* Ga-doped cubic ZnS (F-43m) with 6.25% of the Zn sites substituted (1.6×10²¹ cm⁻³), periodically doped with neutral impurities, r2SCAN cell parameters from before doping, excluding SOC: TASK on r2SCAN geometries (remark: not checked against measurements) total magnetic moment per dopant 1 μ_B, site-projected magnetic moment of Ga 0.41 μ_B, mag. moment on the atoms bonded to Ga 0.33 μ_B
* 3C-SiC (space group F-43m) with 1.56% of the Si atoms replaced by Mg (7.6×10²⁰ cm⁻³), periodically doped with neutral impurities, r2SCAN cell parameters from before doping, excluding SOC: LAK on r2SCAN geometries (remark: not checked against measurements) total magnetic moment per dopant 2 μ_B, site-projected magnetic moment of Mg 0.06 μ_B, mag. moment on the atoms bonded to Mg 0.70 μ_B
* InGaZnO4 (R3m) with V on 11.1% of the In sites (1.4×10²¹ cm⁻³), crystal with Ga and Zn in separate layers, periodic array of neutral dopants, at the undoped r2SCAN lattice, site symmetry m: DFT-r2SCAN (remark: not checked against measurements; another form is close in energy, and other methods may prefer it; the relaxation didn't fully converge) total magnetic moment per dopant 2 μ_B, mean lattice strain Δa/a on cell relaxation -0.282 %, c-axis lattice strain upon cell relaxation -0.097 %, lattice strain perpendicular to the c axis upon cell relaxation -0.374 %, ratio of linear lattice strain to dopant concentration, ε/N -2.07 Å³, computed bandgap shift caused solely by the dopants' lattice strain 0.028 eV
* 2H-MoSe2 (P63/mmc) with I on 2.08% of the Se sites (6.7×10²⁰ cm⁻³), bulk layered crystal, periodic array of neutral dopants, at the undoped r2SCAN+rVV10 lattice, no spin-orbit coupling: HSE06 on r2SCAN+rVV10 geometries (remark: not checked against measurements; unreliable, as the coarse k-mesh may polarize the carriers falsely; its carriers are neither clearly free nor bound) total magnetic moment per dopant 1 μ_B, site-projected magnetic moment of I 0.03 μ_B, mag. moment on the atoms bonded to I 0.96 μ_B